According to EAM (force field), CuZr (space group #166) (remark: doubtful: it relaxed to a cell whose proportions differ from the given one's by over 8%) has an energy relative to the Cm structure of 36.44 meV/atom.